Within LDA, the (110) surface of chalcopyrite CuInSe2 [I-42d] (4.1 Å film) is found to have an EA of 4.13 eV. In experiments on CuInSe2 (I-42d), the electron affinity is 4.58 eV.
Within WC, the (11-20) facet of CuPt-ordered InGaSb2 (9.1 Å slab) is found to have an EA of 4.02 eV.
Within PBE+D3(BJ), a nanosheet of 3R-MoS2 [#160] (4 ML) (remark: doubtful) is found to have an EA of 4.17 eV. As measured, MoS2 (P63/mmc) has an electron affinity of 4 eV.
The (11-20) facet of CdHgSTe [#156] (8.7 Å slab) was studied in r2SCAN+D3(BJ), where its EA equals 4.34 eV.
The (11-20) facet of Ga5PAs4 [#160] (8.1 Å slab) was studied in PBE, where its EA equals 3.92 eV.
The (010) facet of GeSnO4 [#65] (13.1 Å slab) was studied in PBEsol, where its EA equals 6.50 eV.
Within PW91, the (11-20) facet of CuPt-ordered GaAlAs2 [#160] (6.0 Å slab) is found to have an EA of 4.85 eV.
Within PBE0@PBE, the (0001) facet of α-Li3Sb (4.2 Å slab) is found to have an EA of 1.37 eV. When Li3Sb (hexagonal, P63/mmc) is measured, the electron affinity is 2.9 eV (n-type).